Computed values

Q: What does r2SCAN+D3(BJ)-ATM+SOC give for Ca1 I1 Mg1 Sb1 (No. 166)?
A: The average electron effective mass is 0.38 m_e.